Computed values

## monoclinic TaNbS5 (C2)
DFT-PBEsol results
energy of mixing ΔE_mix (reference states: Ta2S5 and Nb2S5, both in space group C2/c): -0.744 meV/atom